Calculated properties

compound & space group & case & functional & result \\
\hline
hexagonal Pd2Ge & P-62m & +3% biaxial strain in the (0001) plane, other dimensions held & HISS & electronic density of states near the Fermi level (within about 0.2 eV) 0.186 states/eV per atom; strain energy per atom 30.17 meV per atom; average in-plane normal stress (+ tensile, − compressive) 9.948 GPa \\
InAl$_{2}$P$_{2}$As & No. 44 & - & PET-OMAD-S (machine-learned potential) & mean atomic volume 22.7 Å³/atom \\